Within MACE-MPA-0 (machine-learned potential), a (110) slab of MgPd2Cu (Fm-3m, cubic) (4.3 Å slab) is found to have a surface formation energy of 1.11 J m⁻². Within SG4, a (100) slab of AuAg5Zn6 (C2/m, monoclinic) (13.5 Å slab) (remark: doubtful: it includes the strain energy of another functional's geometry) is found to have a surface formation energy of 1.08 J m⁻². Within DFT-PBEsol, a (110) slab of V3GaC (Cmcm, orthorhombic) (11.3 Å slab) is found to have a surface formation energy of 3.14 J m⁻². Within PET-OMat-S (machine-learned potential), the (010) surface of Ta4Pd (Fmmm) (4.5 Å film) is found to have a surface formation energy of 2.22 J m⁻². A (101) slab of Ru2IrSi3 (P4/mmm, tetragonal) (8.4 Å slab) was studied in HSEsol (remark: doubtful: it includes the strain energy of another functional's geometry), where its surface formation energy equals 2.12 J m⁻². The (10-11) surface of FePt4 (R-3m) (4.7 Å film) was studied in MACE-MPA-0 (machine-learned potential), where its surface formation energy equals 1.89 J m⁻². Within DFT-r2SCAN, the (11-20) surface of In4AlN2As3 (R3m) (7.8 Å film) is found to have a surface formation energy of 0.44 J m⁻². The (101) surface of Nb3B2 (P4/mbm) (7.2 Å film) was studied in DFT-r2SCAN, where its surface formation energy equals 3.43 J m⁻². Within SOGGA, a (11-20) slab of Bi2AsSe (R-3m, rhombohedral) (10.2 Å slab) (remark: doubtful: it includes the strain energy of another functional's geometry) is found to have a surface formation energy of 0.46 J m⁻². Within DFT-HSE06, a (11-20) slab of Cd3HgTe4 (P3m1, trigonal) (9.2 Å slab) is found to have a surface formation energy of 0.17 J m⁻². Within PBEsol+D3, a (010) slab of rubidium trichlorostannate (Amm2, orthorhombic) (15.2 Å slab) (remark: doubtful: it includes the strain energy of another functional's geometry) is found to have a surface formation energy of 0.11 J m⁻². Within MACE-MPA-0 (machine-learned potential), a (001) slab of strontium selenate (I4_1/a, tetragonal) (9.1 Å slab) is found to have a surface formation energy of 0.43 J m⁻².